Calculated properties

compound	symmetry	method	computed band gap E<sub>g</sub> [eV]	measured
Ti<sub>5</sub>Mo<sub>2</sub>Zn<sub>2</sub>C<sub>6</sub>	No. 164	DFT (r2SCAN)	0.0	-
V<sub>3</sub>C<sub>2</sub>As<sub>2</sub>	No. 194	DFT (r2SCAN)	0.0	-
Si<sub>7</sub>C<sub>7</sub>H<sub>9</sub>	No. 8	hybrid DFT (HSE06)	3.5	-
Y<sub>2</sub>RuPd	No. 123	hybrid DFT (HSE06)	0.0	-
HfTaB<sub>4</sub>	No. 166	DFT (r2SCAN)	0.0	-
CsOs<sub>16</sub>Si<sub>14</sub>Sb<sub>2</sub>	No. 31	DFT (r2SCAN)	0.0	-
Zn<sub>11</sub>SnTe<sub>8</sub>Se<sub>4</sub>	No. 1	hybrid DFT (HSE06)	1.6	-
Pb<sub>4</sub>Mg<sub>2</sub>Nb<sub>3</sub>SbO<sub>20</sub>	No. 8	hybrid DFT (HSE06)	1.4	-
TiS<sub>2</sub>	No. 166	hybrid DFT (HSE06)	0.7	TiS2 (C6, P-3m1): optical gap 0.7 eV (298 K, Ti1+xS2, x near 0)
VPt4	I4/m	DFT (PBEsol)	0.0	-
K<sub>2</sub>Ca<sub>4</sub>Si<sub>8</sub>O<sub>21</sub>	No. 2	DD-r²SCANH	8.7	-
K3BiO3	P213	DFT (r2SCAN)	3.7	-
SrUO<sub>4</sub>	No. 65	DFT (r2SCAN)	2.2	-
Mg7Cd3Zn2As8	Pmm2	G0W0 with spin-orbit coupling	1.2	-
CuGe<sub>2</sub>N<sub>3</sub>	No. 36	hybrid DFT (HSE06)	1.4	-
Li<sub>7</sub>AgCo<sub>8</sub>C<sub>32</sub>O<sub>32</sub>	No. 160	DD-r²SCANH with spin-orbit coupling	6.3	-
Cs<sub>2</sub>PdTe<sub>2</sub>	No. 12	r²SCAN+rVV10	1.0	-
sulvanite Cu<sub>3</sub>NbS<sub>4</sub>	-	hybrid DFT (HSE06)	2.6	-
Cs2Rb3Sr2Ta2O8F3	C2	DD-RSH-CAM with spin-orbit coupling	7.8	-
Rh3GaAs2	Pnma	r²SCAN+rVV10	0.0	-
BaSrPd<sub>4</sub>Si<sub>4</sub>	No. 123	DFT (r2SCAN)	0.0	-
MgMn<sub>4</sub>Ta<sub>4</sub>Nb<sub>4</sub>O<sub>24</sub>	No. 1	hybrid DFT (HSE06)	1.6	-
V<sub>2</sub>Se<sub>9</sub>	No. 15	hybrid DFT (HSE06)	1.6	-
Cs<sub>2</sub>MgS<sub>2</sub>	No. 72	hybrid DFT (HSE06)	3.9	-